## hexagonal Ir₃YB₂ [P6/mmm, hexagonal], DFT-r2SCAN optimised crystal structure
HSE06 results
Fermi velocity averaged over the Fermi surface: 6.82 ×10⁵ m/s

## YNi2Si2 [I4/mmm], r2SCAN structure
r2SCAN + SOC results
Fermi velocity averaged over the Fermi surface: 5.41 ×10⁵ m/s

## LaCuSn [P63/mmc], r2SCAN structure
LAK results
Fermi velocity averaged over the Fermi surface: 5.38 ×10⁵ m/s

## orthorhombic Rh₂Ge [Pnma, orthorhombic], DFT-r2SCAN optimised structure, b0 < a0 < c0
r²SCAN results
Fermi velocity averaged over the Fermi surface: 2.66 ×10⁵ m/s

## La5Ni6In11 [Cmmm], r2SCAN structure, axes c < a < b
r²SCAN results
Fermi velocity averaged over the Fermi surface: 3.60 ×10⁵ m/s

## cubic InPt₂Sc [Fm3̄m, cubic], DFT-r2SCAN optimised crystal structure
HSE06 results
remark: the lattice has imaginary phonons at 295 K in one or more functionals
Fermi velocity averaged over the Fermi surface: 9.73 ×10⁵ m/s

## tetragonal AuHf₂ [I4/mmm, tetragonal], DFT-r2SCAN optimised crystal structure
r²SCAN results
Fermi velocity averaged over the Fermi surface: 6.53 ×10⁵ m/s

## C15 Pt₂La [Fd3̄m, cubic], DFT-r2SCAN optimised crystal structure
GGA-PBEsol results
Fermi velocity averaged over the Fermi surface: 4.60 ×10⁵ m/s